Calculated properties

Crystal, Method, Remark, ΔH‡_298K for a single step [kJ mol⁻¹]
the gas-phase reaction ZnH(vinyl) → Zn + C2H4, ωB97M(2)//PBE0-D3(BJ), not checked against measurements, 329.9